First-principles data

Calculations on the vanadium boride VB (Pnma) with r2SCAN yield a DOS near EF (about ±0.2 eV) of 0.248 states/eV per atom. With WC, we obtain for CaPdNiP2 (I-4m2) a DOS near EF (about ±0.2 eV) of 0.429 states/eV per atom. With HSE06, we obtain for Ti2Pt2Ni2InAl (P-4m2) (ε_[001] = +1%, uniaxial) a DOS near EF (about ±0.2 eV) of 0.514 states/eV per atom, a total energy per atom referenced to zero strain of 0.356 meV/atom and a uniaxial stress (tension positive) of 0.858 GPa. With r2SCAN+SOC, we obtain for the titanium molybdenum nitride TiMoN (Pmn2_1) a DOS near EF (about ±0.2 eV) of 0.504 states/eV per atom.